ordered Ge2.5Si2.5C [P1, No. 1], point defect As_Si (site 5 of 5), on 1 of 10 sublattice sites / r2SCAN / unit cell dimension a: 3.765 Å / unit-cell edge length b: 6.384 Å / c: 9.772 Å / ⟨d_NN⟩ (dopant site, 3-fold coordination): 2.219 Å / relative change in volume per atom: 2.524 %
Cu11Al [P-62m] / r2SCAN / unit cell dimension a: 4.405 Å / c: 8.323 Å / volumetric mass density: 8.620 g cm⁻³ / mean NN distance: 2.535 Å / shortest interatomic distance: 2.532 Å
ordered Cd0.6Zn0.4Se0.6Te0.4 [P1, No. 1], point defect Br_Se (next to 4 Cd), on 1 of 9 sublattice sites / r2SCAN / unit cell dimension a: 4.340 Å / unit-cell edge length b: 6.140 Å / c: 11.58 Å / ⟨d_NN⟩ (dopant site, 4-fold coordination): 2.893 Å / relative change in volume per atom: 2.114 %
cubic perovskite SrFeO3 [Pm-3m], Rh substituting for Sr, 1 in 7 / r2SCAN / unit cell dimension a: 3.850 Å / relative change in volume per atom: 1.733 %
BaTa2As2O11 [R-3m, No. 166] / HSE06 / unit cell dimension a: 5.451 Å / c: 29.17 Å
In2GaSb3 [P3m1, No. 156], point defect Hg_Ga (site 1 of 2), on 1 of 8 sublattice sites / r2SCAN / unit cell dimension a: 4.532 Å / c: 22.46 Å / ⟨d_NN⟩ (dopant site, 4-fold coordination): 2.802 Å / relative change in volume per atom: 0.447 %
ordered PbSn2S1.5Se1.5 [P2/m, No. 10], point defect Sb_Sn (site 1 of 2), on 1 of 8 sublattice sites / PBEsol / unit cell dimension a: 7.208 Å / unit-cell edge length b: 4.204 Å / c: 10.15 Å / ⟨d_NN⟩ (dopant site, 6-fold coordination): 2.858 Å / relative change in volume per atom: 0.246 %
ordered Si0.5Ge0.4Sn0.1 [C2, No. 5], point defect Sb_Sn, 16.7% Sb-doped / r2SCAN (remark: doubtful: the k-mesh, or the interpolation on it, may be too coarse) / unit cell dimension a: 12.52 Å / unit-cell edge length b: 5.643 Å / c: 8.879 Å